Simulation summary

formula	space group	case	method	remark	result	experiment
PbLa2O4	Cmcm	-	DFT (r2SCAN)	-	hole effective mass (harmonic mean over directions) 1.115 m0	-
trigonal W$_3$S$_2$Se$_4$	P3m1, No. 156	+1.5% strain along [11-20], no Poisson relaxation	rev-vdW-DF2	-	hole effective mass (harmonic mean over directions) 0.902 m0; elastic strain energy 2.642 meV/atom; uniaxial stress σ (positive in tension) 2.853 GPa	-
scheelite-type YVO$_4$	I4$_1$/a, No. 88	-	DFT-PBEsol	-	hole effective mass (harmonic mean over directions) 2.083 m0	-
Ba3WO6	Fm-3m	at 15 GPa	DFT (r2SCAN)	doubtful	hole effective mass (harmonic mean over directions) 0.672 m0	-
tetragonal Ba$_2$Cu$_2$ZnO$_2$S$_2$	I4/mmm, No. 139	-	HLE17	-	hole effective mass (harmonic mean over directions) 1.016 m0	-
PbAu2GeO4	I222	-	DFT-PBEsol	-	hole effective mass (harmonic mean over directions) 0.579 m0	-
tetragonal RbCuC$_2$	P4$_2$/mmc, No. 131	-	DFT (r2SCAN)	doubtful	hole effective mass (harmonic mean over directions) 1.078 m0	-
trigonal GaAl$_2$N$_3$	P3m1, No. 156	-	WC	doubtful	hole effective mass (harmonic mean over directions) 0.566 m0	-
alpha-Ga$_2$O$_3$	-	-	vdW-DF3-opt2	-	hole effective mass (harmonic mean over directions) 1.399 m0	-
monoclinic C$_{16}$H$_{11}$BrO	P2$_1$/c, No. 14	-	r2SCAN-L	-	hole effective mass (harmonic mean over directions) 5.194 m0	-
rhombohedral Cu$_3$TaS$_3$Te	R3m, No. 160	-2% uniaxial deformation along [1-100]	DFT (r2SCAN)	-	hole effective mass (harmonic mean over directions) 0.619 m0; elastic strain energy 1.747 meV/atom; uniaxial stress σ (positive in tension) -1.158 GPa	-
rhombohedral SrIn$_2$SnO$_6$	R-3, No. 148	+1% equibiaxial strain in (0001)	hybrid DFT (HSE06)	doubtful	hole effective mass (harmonic mean over directions) 1.773 m0	-
rhombohedral B$_5$AlN$_4$P$_2$	R3, No. 146	+1% equibiaxial strain in (0001)	TASK	-	hole effective mass (harmonic mean over directions) 0.667 m0	-
HgTl2PbBr4	C2/m	-1.5% biaxial strain in the (100) plane	MVS	-	hole effective mass (harmonic mean over directions) 0.448 m0	-
trigonal Se	-	+4.5% shear deformation between [11-20] and [0001]	r2SCAN+D3(BJ)	doubtful: it relaxed to a cell whose proportions differ from the given one's by over 8%	hole effective mass (harmonic mean over directions) 0.320 m0; median of the optical transition energies 3.386 eV; elastic strain energy 3.754 meV/atom; shear stress τ 0.979 GPa	unstrained Se (trigonal, P3121): hole mass = 1.4 m_e (density-of-states)
cubic Ag$_2$Se	Pn-3m, No. 224	-	AM05	-	hole effective mass (harmonic mean over directions) 0.875 m0; elastic stiffness coefficient c$_{11}$ 36.63 GPa; elastic stiffness coefficient c$_{12}$ 36.78 GPa; elastic stiffness coefficient c$_{44}$ -1.84 GPa	Ag2Se (P212121): hole mass = 0.54 m_e
HgSe	P3221	-	DFT (LDA)	-	hole effective mass (harmonic mean over directions) 7.662 m0	HgSe (zinc blende, F-43m): hole mass = 0.78 m_e
orthorhombic C$_2$N$_2$	Pbca, No. 61	at p = 2 GPa	DFT (LDA)	-	hole effective mass (harmonic mean over directions) 2.748 m0	-
K2Ag2TiS4	P1	-	DFT (r2SCAN)	doubtful	hole effective mass (harmonic mean over directions) 1.293 m0	-
cubic CdS	F-43m, No. 216	-	r2SCAN+D4	-	hole effective mass (harmonic mean over directions) 0.352 m0	CdS (wurtzite, zincblende): hole mass = 0.8 m_e (300 K)
rhombohedral CO$_2$	R-3c, No. 167	at p = 1 GPa	DFT (r2SCAN)	doubtful	hole effective mass (harmonic mean over directions) 4.523 m0	-
monoclinic Cu$_2$InAlO$_4$	P2/m, No. 10	+1% equibiaxial strain in (100)	DFT (r2SCAN)	doubtful	hole effective mass (harmonic mean over directions) 1.202 m0	-
tetragonal Tl$_2$TeCl$_4$Br$_2$	I4/mmm, No. 139	-	DFT (r2SCAN)	-	hole effective mass (harmonic mean over directions) 1.804 m0	-
tetragonal GdVO$_4$	I4$_1$/amd, No. 141	+1% uniaxial deformation along [110]	DFT-PBEsol	doubtful	hole effective mass (harmonic mean over directions) 5.415 m0	-
rhombohedral KIrS$_2$	R-3m, No. 166	-	LDA (VWN)	-	hole effective mass (harmonic mean over directions) 0.851 m0	-
tetragonal Cs$_2$Ba$_2$PAs	P4mm, No. 99	-	DFT (r2SCAN)	doubtful	hole effective mass (harmonic mean over directions) 1.107 m0	-
rhombohedral KFeO$_3$	R-3, No. 148	-	SOGGA	-	hole effective mass (harmonic mean over directions) 8.811 m0; largest atomic spin magnetic moment 2.141 Bohr magnetons	-
triclinic C$_6$H$_3$I$_2$NSe$_3$	P-1, No. 2	-	rSCAN	-	hole effective mass (harmonic mean over directions) 2.045 m0	-
BAl3P2As2	Cmm2	-	optB88-vdW	-	hole effective mass (harmonic mean over directions) 0.339 m0	-
Br	Cmce	at 4 GPa	rVV10	-	hole effective mass (harmonic mean over directions) 0.286 m0	-
trigonal Ba$_3$CaGe$_2$O$_8$	P-3m1, No. 164	-	DFT-PBEsol	doubtful	hole effective mass (harmonic mean over directions) 2.938 m0	-
tetragonal SrLi$_2$O$_2$	I4$_1$/amd, No. 141	-	DFT (r2SCAN)	-	hole effective mass (harmonic mean over directions) 1.697 m0	-